Computed values

Compound  Case  Theory  Remark  Result
gas-phase fragmentation of precursor ion Fe(CO)<sub>4</sub>(N<sub>2</sub>)⁺ to product ion Fe(CO)<sub>3</sub>(N<sub>2</sub>)⁺ and neutral CO  -  ωB97M-V//ωB97X-D3(BJ)  not checked against measurements; far from the other functionals; the double hybrid and the other functionals disagree; a ground state's spin is unsure  reaction energy for dissociation at 0 K 0.69 eV
initially adsorbate-free β-Si<sub>3</sub>N<sub>4</sub>(0001) surface in a rearranged configuration, carrying adsorbed Cl at 5.3/nm²  removal of one surface atom as SiCl4(g), 1.50 nm² cell  HSE06//r2SCAN+rVV10  not checked against measurements; a rebuilt layer, which a real surface needn't reach; an upper bound  energy of removal at the most favourable site found, using surface ligands where any are needed 7.82 eV
interstitial hydrogen near the interface of a HfO<sub>2</sub> layer on In-terminated InP(001)  0.5 Å into the amorphous HfO2 from interface 2, the lower cation-terminated (001) face of InP against HfO2, bonded to 1 H at charge +1, bonded to 1 Hf + 1 In at charge -1  HISS  one site in one model; the defect moves or rebonds away from this site; a charge may be bound only by the small cell; the same calculation in HSE06 missed its lab check  U_eff = E(q+1) + E(q−1) − 2E(q) at q = 0 -0.50 eV
rock-salt ZnS doped with 33.3 at.% Ca (cation basis)  stress-free, one quasi-random Zn32Ca16S48 cell  r2SCAN+rVV10  -  effective coordination number of Zn 4.6; mean bond length at Zn sites 2.463 angstrom; effective coordination number of Ca 5.8; mean bond length at Ca sites 2.778 angstrom; effective coordination number of S 4.6; mean bond length at S sites 2.536 angstrom